DFT results

crystal, symmetry, case, method, remark, result
CePd2P2, I4/mmm, -, WC, -, electronic DOS in a window of about ±0.2 eV centered on the Fermi energy 1.184 states/eV per atom; spin polarization P close to the Fermi level 59.21 %; largest atomic spin magnetic moment 0.458 μB
Zr2MoCN2, P3m1, -, PET-MAD-S 1.6 (machine-learned potential), without LO-TO splitting, highest phonon wavenumber at q = 0 (without LO–TO splitting) 641 1/cm
In3Te4, R-3m, +1.6% biaxial strain in the (0001) plane, PBE+D3(BJ), -, electronic DOS in a window of about ±0.2 eV centered on the Fermi energy 0.255 states/eV per atom; strain energy per atom 3.454 meV/atom; mean in-plane normal stress in the tension-positive convention 1.121 GPa
K2Be2AsP, P-6m2, -, PBEsol, -, formation energy per atom -0.39 eV atom⁻¹
BaCo2P2, I4/mmm, -, PET-OMat-S (machine-learned potential), -, atomic volume 18.0 Å³/atom
Fe6GeSi, P4/mmm, "+2% biaxial strain in the (001) plane, other dimensions held", SevenNet-0 (machine-learned potential), -, strain energy per atom 9.495 meV/atom; mean in-plane normal stress in the tension-positive convention 6.247 GPa
InAl2BP4, P3m1, -, optB88-vdW, -, lowest zone-center optical phonon frequency (negative if imaginary) 59.31 1/cm
ScPb2NbO6, Amm2, -, SevenNet-l3i5 (machine-learned potential), -, GH 38.02 GPa; Hill Young's modulus EH 100.4 GPa; Poisson's ratio (Voigt–Reuss–Hill average) 0.321; polycrystalline longitudinal elastic wave velocity vl 4.398 km s⁻¹; transverse elastic wave velocity in the polycrystal 2.259 km s⁻¹; Debye temperature derived from elastic moduli 309.3 K
Mn2Ni, I4/mmm, -, LDA, not the ground state, net magnetization 0.03 Bohr magnetons per atom
Na2Pb2Cl3I3, P-4m2, -, PBE, -, unit-cell parameter a 5.816 Å; lattice parameter c 12.63 Å; ρ_calc 3.683 g/cm^3; nearest-neighbor distance averaged over all atoms 3.145 Å; shortest I–X distance (X in the first shell) 3.087 Å; first-shell I bond distance (max.) 4.112 Å
Na9Ga4, Cmcm, -3% biaxial strain in the (001) plane, PBEsol, -, atomic volume 24.5 Å³/atom
SnSi5C6, R3, -, GFN1-xTB (tight binding), -, elastic stiffness c13 80.24 GPa; elastic stiffness c33 435.6 GPa; elastic stiffness c44 95.54 GPa; Poisson's ratio (Voigt–Reuss–Hill average) 0.243; calculated Vickers hardness (empirical relation) 17.98 GPa; polycrystalline longitudinal elastic wave velocity vl 9.418 km s⁻¹